Simulation summary

We ran r2SCAN+rVV10 on Ga2BiSb in I-42d and found that its small-sphere absorption in water over the 400–700 nm range is 9.6 μm²/μm³ and its small-sphere absorption in water over the 700–1350 nm range is 2.6 μm²/μm³.

We ran r2SCAN+U on Ba2NiTaO6 in Fm-3m and found that its small-sphere absorption in water over the 400–700 nm range is 3.5 μm²/μm³ and its small-sphere absorption in water over the 700–1350 nm range is 29 μm²/μm³.

We ran r2SCAN on Ti3Ni4Ga in P4/mmm and found that its small-sphere absorption in water over the 400–700 nm range is 10 μm²/μm³ and its small-sphere absorption in water over the 700–1350 nm range is 7.9 μm²/μm³.

When CuAl in Pnma is calculated with r2SCAN, the small-sphere absorption in water over the 400–700 nm range is 9.3 μm²/μm³ and the small-sphere absorption in water over the 700–1350 nm range is 4.7 μm²/μm³.

When NiRh4Pd in P4/mmm is calculated with r2SCAN, the small-sphere absorption in water over the 400–700 nm range is 8.0 μm²/μm³ and the small-sphere absorption in water over the 700–1350 nm range is 1.8 μm²/μm³.

When Sr2GaSn3 in Cm is calculated with r2SCAN, the small-sphere absorption in water over the 400–700 nm range is 13 μm²/μm³ and the small-sphere absorption in water over the 700–1350 nm range is 4.2 μm²/μm³.

We ran r2SCAN on ScHfZrRh in P4mm and found that its small-sphere absorption in water over the 400–700 nm range is 17 μm²/μm³ and its small-sphere absorption in water over the 700–1350 nm range is 5.0 μm²/μm³.

We ran r2SCAN on YScAl4 in F-43m and found that its small-sphere absorption in water over the 400–700 nm range is 13 μm²/μm³ and its small-sphere absorption in water over the 700–1350 nm range is 3.8 μm²/μm³.